{"compound": "rhombohedral Nb2W3Mo2 intermetallic", "space_group": "No. 166", "system": "neutral Mo antisite on the Nb site (MoNb), pure-element reservoirs, 28-atom supercell", "method": "r²SCAN-L", "remark": "doubtful: it includes the strain energy of another functional's geometry", "ΔEf [eV]": 0.19}
{"compound": "cubic RhCu7 intermetallic", "space_group": "No. 225", "system": "neutral Cu monovacancy (VCu) (next to 10 Cu and 2 Rh), supercell of 32 atoms, under rhodium-rich conditions", "method": "r2SCAN", "ΔEf [eV]": 1.39}
{"compound": "trigonal Ga4In2N5As", "space_group": "No. 143", "system": "neutral In monovacancy (VIn) (4-fold site), pure-element reservoirs, 36-atom supercell", "method": "SevenNet-l3i5+D3(BJ) (machine-learned potential)", "ΔEf [eV]": 2.83}
{"compound": "tetragonal zinc tin selenide (Zn2SnSe4)", "space_group": "No. 121", "system": "neutral Sn monovacancy (VSn), pure-element reservoirs, 35-atom supercell", "method": "PBEsol", "ΔEf [eV]": 2.43}
{"compound": "monoclinic NbHf4CN4", "space_group": "No. 8", "system": "neutral interstitial O atom (O_{i}), pure-element reservoirs, 30-atom supercell", "method": "r2SCAN", "remark": "doubtful", "ΔEf [eV]": -0.68}
{"compound": "orthorhombic copper nickel iridium sulfide (CuNiIrS4)", "space_group": "No. 74", "system": "neutral interstitial Cu (Cu_{i}), pure-element reservoirs, 28-atom supercell", "method": "HSE06", "remark": "doubtful: it includes the strain energy of another functional's geometry", "ΔEf [eV]": 0.96}
{"compound": "monoclinic Hf3MoFe8 intermetallic", "space_group": "No. 8", "system": "neutral Hf monovacancy (VHf) (next to 12 Fe, 1 Hf and 3 Mo), pure-element reservoirs, 36-atom supercell", "method": "PBEsol", "ΔEf [eV]": 3.47}
{"compound": "orthorhombic iridium copper boride (IrCuB)", "space_group": "No. 43", "system": "neutral Ir antisite on the B site (IrB), pure-element reservoirs, 24-atom supercell", "method": "r2SCAN", "remark": "doubtful: it includes the strain energy of another functional's geometry", "ΔEf [eV]": 4.86}
{"compound": "AuHS", "space_group": "Aem2", "system": "neutral S-on-Au antisite, 48-atom cell, from the pure elements", "method": "r²SCAN+D4", "ΔEf [eV]": 1.50}
{"compound": "trigonal ScK2CsP2O8", "space_group": "No. 164", "system": "neutral interstitial H atom (H_{i}), pure-element reservoirs, 28-atom supercell", "method": "PET-OMat-S (machine-learned potential)", "ΔEf [eV]": 1.31}
{"compound": "Nb2Sn2S7Se", "space_group": "P3m1", "system": "neutral Nb vacancy (next to 3 S and 3 Se), 36-atom cell, from the pure elements", "method": "PET-OMat-S (machine-learned potential)", "remark": "doubtful: it includes the strain energy of another functional's geometry", "ΔEf [eV]": 3.88}
{"compound": "Ti2TaNbC4", "space_group": "R-3m", "system": "neutral Ti-on-Ta antisite, 32-atom cell, from the pure elements", "method": "BEEF-vdW", "remark": "doubtful: it includes the strain energy of another functional's geometry", "ΔEf [eV]": -0.51}